Formula & Symmetry & System & Method & Remark & Result & expt. \\
\hline
MgPd5Hg2 & Cmmm & - & r²SCAN & - & G-modulus 40 GPa; Young's modulus (Y) 110 GPa & - \\
Ba4ZrO6 & I4/mmm & (001) surface & the study of adsorption in HSE06 (starting from r2SCAN's structures) & - & adsorption energy E_ads of F at the HSE06 level 0.46 eV & - \\
Ag16Hg8Sn7WSe8S24 & Cm & - & r2SCAN+rVV10 & the magnetic order is undecided & maximum local moment m_max 0.23 Bohr magnetons; μ_0M_s 0.00 T; abs(P(EF)) 54 %; lowest energy among non-FM spin configurations, referenced to FM 0.0 meV per magnetic atom & - \\
MgRuO4 & P2/c & - & r²SCAN & - & calculated VBM–CBM gap 0.20 eV & - \\
CaNbB4 & P6/mmm & - & GGA-PBEsol & - & compression modulus 195 GPa & - \\
Li12Ag6In (10-10) surface & R-3 & - & r²SCAN & - & γ_surf 0.69 J/m^2 & - \\
As2TeSe2 & P2_1/c & - & DD-RSH-CAM with spin-orbit coupling & - & calculated VBM–CBM gap 1.98 eV & As2TeSe2 (amorphous): optical gap 1.0 eV (298 K, photon energy where absorption coefficient is about 8 cm-1, optical transmission) \\
NbFeAl & Amm2 & - & r²SCAN & - & total magnetic moment per atom 0.32 Bohr magnetons per atom & - \\